reaction Pt(MeCp)(CH3)3(g) + 10 H2(g) → Pt(s) + 9 CH4(g)
functional: r2SCAN+rVV10//rev-vdW-DF2
remark: this method missed its lab check, putting depositions too far uphill
reaction energy (electronic): -10.79 eV
reaction Gibbs energy at 200 °C with all gaseous species at partial pressures of 1 bar: -8.47 eV
reaction Gibbs energy at 300 °C with all gaseous species at partial pressures of 1 bar: -8.28 eV
reaction Gibbs energy at 400 °C with all gaseous species at partial pressures of 1 bar: -8.05 eV

gas-to-solid reaction forming one MoSi₂(s) from MoI₄(g) and 4 SiH₄(g), with 2 SiI₂(g) and 8 H₂(g) as by-products
functional: r2SCAN+rVV10//rev-vdW-DF2
remark: this method missed its lab check, putting depositions too far uphill
reaction energy (electronic): -0.12 eV
reaction Gibbs energy at 200 °C with all gaseous species at partial pressures of 1 bar: -3.09 eV
reaction Gibbs energy at 300 °C with all gaseous species at partial pressures of 1 bar: -3.64 eV
reaction Gibbs energy at 400 °C with all gaseous species at partial pressures of 1 bar: -4.21 eV

reaction 3/2 [Cu(Me-amd)]2(g) + 3 [Al(CH3)2Cl]2(g) → Cu3Al(s) + 3 Al(Me-amd)Cl2(g) + 2 Al(CH3)3(g) + 6 CH3(g), Me-amd: N,N'-dimethylacetamidinate
functional: rev-vdW-DF2
remark: this method missed its lab check, putting depositions too far uphill
reaction energy (electronic): 8.12 eV
reaction Gibbs energy at 200 °C with all gaseous species at partial pressures of 1 bar: 2.40 eV
reaction Gibbs energy at 300 °C with all gaseous species at partial pressures of 1 bar: 1.34 eV
reaction Gibbs energy at 400 °C with all gaseous species at partial pressures of 1 bar: 0.31 eV

reaction Co(iPr-amd)2(g) + 4 SiH2I2(g) → CoSi2(s) + 2 SiI4(g) + 4 CH3CCH(g) + 2 CH3CN(g) + 10 H2(g) + N2(g), iPr-amd: N,N'-diisopropylacetamidinate
functional: optB88-vdW//rev-vdW-DF2
remark: this method missed its lab check, putting depositions too far uphill
reaction energy (electronic): 10.85 eV
reaction Gibbs energy at 200 °C with all gaseous species at partial pressures of 1 bar: -0.46 eV
reaction Gibbs energy at 300 °C with all gaseous species at partial pressures of 1 bar: -2.39 eV
reaction Gibbs energy at 400 °C with all gaseous species at partial pressures of 1 bar: -4.34 eV

reaction Co(iPr-amd)2(g) + 12 HCOOH(g) → Co(s) + 4 HCN(g) + 24 CO(g) + 27 H2(g), iPr-amd: N,N'-diisopropylacetamidinate
functional: r2SCAN+rVV10//rev-vdW-DF2
remark: this method missed its lab check, putting depositions too far uphill
reaction energy (electronic): 44.42 eV
reaction Gibbs energy at 200 °C with all gaseous species at partial pressures of 1 bar: 9.48 eV
reaction Gibbs energy at 300 °C with all gaseous species at partial pressures of 1 bar: 3.67 eV
reaction Gibbs energy at 400 °C with all gaseous species at partial pressures of 1 bar: -2.17 eV

reaction Zr(N(CH3)2)3Cp(g) + 5/2 [AlCl3]2(g) + 15/2 H2(g) → ZrAl3(s) + 2 AlHCl2(g) + 3 CH3NCH2(g) + 5/2 C2H4(g) + 11 HCl(g)
functional: rev-vdW-DF2
remark: this method missed its lab check, putting depositions too far uphill
reaction energy (electronic): 18.91 eV
reaction Gibbs energy at 200 °C with all gaseous species at partial pressures of 1 bar: 12.68 eV
reaction Gibbs energy at 300 °C with all gaseous species at partial pressures of 1 bar: 11.44 eV
reaction Gibbs energy at 400 °C with all gaseous species at partial pressures of 1 bar: 10.22 eV

reaction 2 Ni(PF3)4(g) + 3/2 [Al(N(CH3)2)3]2(g) → Ni2Al3(s) + 8 PF3(g) + 9 CH3NCH2(g) + 9/2 H2(g)
functional: r2SCAN+rVV10//rev-vdW-DF2
remark: this method missed its lab check, putting depositions too far uphill
reaction energy (electronic): 19.56 eV
reaction Gibbs energy at 200 °C with all gaseous species at partial pressures of 1 bar: 3.82 eV
reaction Gibbs energy at 300 °C with all gaseous species at partial pressures of 1 bar: 1.01 eV
reaction Gibbs energy at 400 °C with all gaseous species at partial pressures of 1 bar: -1.80 eV

reaction Cu(hfac)(cod)(g) + 3 Al(CH3CH(CH2)CH3)3(g) → CuAl2(s) + Al(CH3CH(CH2)CH3)2(hfac)(g) + cod(g) + 7/2 CH3CH(CH3)CH3(g) + 7/2 CH3C(CH2)CH3(g), cod: 1,5-cyclooctadiene, hfac: hexafluoroacetylacetonate
functional: optB88-vdW//rev-vdW-DF2
remark: this method missed its lab check, putting depositions too far uphill
reaction energy (electronic): -2.10 eV
reaction Gibbs energy at 200 °C with all gaseous species at partial pressures of 1 bar: -5.81 eV
reaction Gibbs energy at 300 °C with all gaseous species at partial pressures of 1 bar: -6.55 eV
reaction Gibbs energy at 400 °C with all gaseous species at partial pressures of 1 bar: -7.27 eV

reaction 1/3 [CuCl]3(g) + 1/4 (CH3)2NNH2(g) → Cu(s) + 1/4 CH2NH(g) + 1/4 HCN(g) + HCl(g)
functional: r2SCAN+rVV10//rev-vdW-DF2
remark: this method missed its lab check, putting depositions too far uphill
reaction energy (electronic): 0.29 eV
reaction Gibbs energy at 200 °C with all gaseous species at partial pressures of 1 bar: -0.42 eV
reaction Gibbs energy at 300 °C with all gaseous species at partial pressures of 1 bar: -0.54 eV
reaction Gibbs energy at 400 °C with all gaseous species at partial pressures of 1 bar: -0.67 eV

reaction TaH3Cp2(g) + 2 SiH3CH3(g) → TaSi2(s) + 2 CpH(g) + 2/3 CH3CCH(g) + 31/6 H2(g)
functional: rev-vdW-DF2
remark: this method missed its lab check, putting depositions too far uphill
reaction energy (electronic): 2.06 eV
reaction Gibbs energy at 200 °C with all gaseous species at partial pressures of 1 bar: -1.15 eV
reaction Gibbs energy at 300 °C with all gaseous species at partial pressures of 1 bar: -1.74 eV
reaction Gibbs energy at 400 °C with all gaseous species at partial pressures of 1 bar: -2.33 eV

reaction Ta(N(CH3)2)5(g) + 31/9 [Al(CH3)2Cl]2(g) + 2 H2(g) → Al3Ta(s) + 4/9 Al(CH3)3(g) + 31/9 Al(CH3)Cl2(g) + 5 CH3NCH2(g) + 9 CH4(g)
functional: r2SCAN+rVV10//rev-vdW-DF2
remark: this method missed its lab check, putting depositions too far uphill
reaction energy (electronic): 5.39 eV
reaction Gibbs energy at 200 °C with all gaseous species at partial pressures of 1 bar: -2.74 eV
reaction Gibbs energy at 300 °C with all gaseous species at partial pressures of 1 bar: -4.35 eV
reaction Gibbs energy at 400 °C with all gaseous species at partial pressures of 1 bar: -5.92 eV

reaction 3/2 ScCp2Cl(g) → Sc(s) + 1/2 ScCl3(g) + 15/2 C2H2(g)
functional: optB88-vdW//rev-vdW-DF2
remark: this method missed its lab check, putting depositions too far uphill
reaction energy (electronic): 19.75 eV
reaction Gibbs energy at 200 °C with all gaseous species at partial pressures of 1 bar: 13.71 eV
reaction Gibbs energy at 300 °C with all gaseous species at partial pressures of 1 bar: 12.60 eV
reaction Gibbs energy at 400 °C with all gaseous species at partial pressures of 1 bar: 11.48 eV

the reaction Ru(hfac)2(CO)2(g) + 11 Zn(C2H5)2(g) → Ru(s) + 11 Zn(g) + 25 C2H4(g) + 6 CO(g) + 12 HF(g), hfac: hexafluoroacetylacetonate
functional: optB88-vdW//rev-vdW-DF2
remark: this method missed its lab check, putting depositions too far uphill
reaction energy (electronic): 22.31 eV
reaction Gibbs energy at 200 °C with all gaseous species at partial pressures of 1 bar: -7.69 eV
reaction Gibbs energy at 300 °C with all gaseous species at partial pressures of 1 bar: -13.47 eV
reaction Gibbs energy at 400 °C with all gaseous species at partial pressures of 1 bar: -19.20 eV

reaction Rh(C2H4)2(acac)(g) + 3/14 CH3OH(g) → Rh(s) + 5/7 Hacac(g) + 17/7 C2H4(g) + 3/14 HCHO(g) + 4/7 CO(g), Hacac: acetylacetone (enol), acac: acetylacetonate
functional: r2SCAN+rVV10//rev-vdW-DF2
remark: this method missed its lab check, putting depositions too far uphill
reaction energy (electronic): 1.55 eV
reaction Gibbs energy at 200 °C with all gaseous species at partial pressures of 1 bar: -0.73 eV
reaction Gibbs energy at 300 °C with all gaseous species at partial pressures of 1 bar: -1.16 eV
reaction Gibbs energy at 400 °C with all gaseous species at partial pressures of 1 bar: -1.58 eV

reaction NiCp(NO)(g) + 1/3 Si3H8(g) → NiSi(s) + 2/3 CpH(g) + 1/6 CH2CHCCH(g) + CO(g) + NH3(g)
functional: r2SCAN+rVV10//rev-vdW-DF2
remark: this method missed its lab check, putting depositions too far uphill
reaction energy (electronic): -2.75 eV
reaction Gibbs energy at 200 °C with all gaseous species at partial pressures of 1 bar: -3.66 eV
reaction Gibbs energy at 300 °C with all gaseous species at partial pressures of 1 bar: -3.88 eV
reaction Gibbs energy at 400 °C with all gaseous species at partial pressures of 1 bar: -4.09 eV

the reaction Sc(Me-amd)Cp2(g) + Al(N(CH3)2)3(g) → ScAl(s) + 15/2 C2H2(g) + 5 HCN(g) + 17/2 H2(g), Me-amd: N,N'-dimethylacetamidinate
functional: r2SCAN+rVV10//rev-vdW-DF2
remark: this method missed its lab check, putting depositions too far uphill
reaction energy (electronic): 33.77 eV
reaction Gibbs energy at 200 °C with all gaseous species at partial pressures of 1 bar: 17.60 eV
reaction Gibbs energy at 300 °C with all gaseous species at partial pressures of 1 bar: 14.82 eV
reaction Gibbs energy at 400 °C with all gaseous species at partial pressures of 1 bar: 12.01 eV

reaction 5 MoCl₄(g) + 32 SiHCl₃(g) -> Mo₅Si₃(s) + 29 SiCl₄(g) + 16 H₂(g), per formula unit of Mo₅Si₃
functional: optB88-vdW//rev-vdW-DF2
remark: this method missed its lab check, putting depositions too far uphill
reaction energy (electronic): -13.59 eV
reaction Gibbs energy at 200 °C with all gaseous species at partial pressures of 1 bar: -14.75 eV
reaction Gibbs energy at 300 °C with all gaseous species at partial pressures of 1 bar: -14.87 eV
reaction Gibbs energy at 400 °C with all gaseous species at partial pressures of 1 bar: -15.01 eV

the reaction W(C6H6)2(g) + 12 HCOOH(g) → W(s) + 24 CO(g) + 18 H2(g)
functional: r2SCAN+rVV10//rev-vdW-DF2
remark: this method missed its lab check, putting depositions too far uphill
reaction energy (electronic): 29.53 eV
reaction Gibbs energy at 200 °C with all gaseous species at partial pressures of 1 bar: 5.31 eV
reaction Gibbs energy at 300 °C with all gaseous species at partial pressures of 1 bar: 1.25 eV
reaction Gibbs energy at 400 °C with all gaseous species at partial pressures of 1 bar: -2.84 eV

reaction HfCpCl3(g) + SiHCl3(g) + 5 H2(g) → HfSi(s) + 5/2 C2H4(g) + 6 HCl(g)
functional: RPBE//rev-vdW-DF2
remark: this method missed its lab check, putting depositions too far uphill
reaction energy (electronic): 5.38 eV
reaction Gibbs energy at 200 °C with all gaseous species at partial pressures of 1 bar: 4.33 eV
reaction Gibbs energy at 300 °C with all gaseous species at partial pressures of 1 bar: 4.05 eV
reaction Gibbs energy at 400 °C with all gaseous species at partial pressures of 1 bar: 3.78 eV

reaction Ni(iPr-dad)2(g) + 4 H2(g) → Ni(s) + 2 CH3CHCH2(g) + 4 HCN(g) + 6 CH4(g), iPr-dad: 1,4-diisopropyl-1,4-diazabutadiene
functional: RPBE//rev-vdW-DF2
remark: this method missed its lab check, putting depositions too far uphill
reaction energy (electronic): -0.62 eV
reaction Gibbs energy at 200 °C with all gaseous species at partial pressures of 1 bar: -6.79 eV
reaction Gibbs energy at 300 °C with all gaseous species at partial pressures of 1 bar: -8.04 eV
reaction Gibbs energy at 400 °C with all gaseous species at partial pressures of 1 bar: -9.25 eV

the reaction Ti(N(CH3)2)4(g) + 2 SiH4(g) → TiSi2(s) + 4 HCN(g) + 6 H2(g) + 4 CH4(g)
functional: r2SCAN+rVV10//rev-vdW-DF2
remark: this method missed its lab check, putting depositions too far uphill
reaction energy (electronic): 5.63 eV
reaction Gibbs energy at 200 °C with all gaseous species at partial pressures of 1 bar: -2.42 eV
reaction Gibbs energy at 300 °C with all gaseous species at partial pressures of 1 bar: -3.86 eV
reaction Gibbs energy at 400 °C with all gaseous species at partial pressures of 1 bar: -5.31 eV

reaction Ir(CH2CHCH2)3(g) → Ir(s) + 2 CH2CCH2(g) + 3/2 C2H2(g) + 2 H2(g)
functional: r2SCAN+rVV10//rev-vdW-DF2
remark: this method missed its lab check, putting depositions too far uphill
reaction energy (electronic): 5.94 eV
reaction Gibbs energy at 200 °C with all gaseous species at partial pressures of 1 bar: 1.93 eV
reaction Gibbs energy at 300 °C with all gaseous species at partial pressures of 1 bar: 1.24 eV
reaction Gibbs energy at 400 °C with all gaseous species at partial pressures of 1 bar: 0.54 eV

reaction 5 Ni2Al3(s) + Ni(Me-amd)2(g) → 11 NiAl(s) + 4 AlN(s) + 7/2 C(s) + 9/2 CH4(g), Me-amd: N,N'-dimethylacetamidinate
functional: rev-vdW-DF2
remark: this method missed its lab check, putting depositions too far uphill
reaction energy (electronic): -14.89 eV
reaction Gibbs energy at 200 °C with all gaseous species at partial pressures of 1 bar: -16.93 eV
reaction Gibbs energy at 300 °C with all gaseous species at partial pressures of 1 bar: -17.27 eV
reaction Gibbs energy at 400 °C with all gaseous species at partial pressures of 1 bar: -17.59 eV

reaction Ni(CH2CHCH2)Cp(g) + 2 SiH4(g) → NiSi2(s) + CpH(g) + 3/2 C2H2(g) + 9/2 H2(g)
functional: r2SCAN+rVV10//rev-vdW-DF2
remark: this method missed its lab check, putting depositions too far uphill
reaction energy (electronic): 1.79 eV
reaction Gibbs energy at 200 °C with all gaseous species at partial pressures of 1 bar: -0.92 eV
reaction Gibbs energy at 300 °C with all gaseous species at partial pressures of 1 bar: -1.42 eV
reaction Gibbs energy at 400 °C with all gaseous species at partial pressures of 1 bar: -1.92 eV